DFT results

Task: estimate the G₀W₀@r²SCAN + r²SCAN relaxation energies result for vanadium replacing hafnium in monoclinic hafnium dioxide (space group P2$_1$/c, no. 14) (remark: less sure for a partly filled d or f shell; the host's gap may be too narrow; not converged with the cell's size; not checked against measurements).
Answer: transition level above valence band (+1/0) 1.94 eV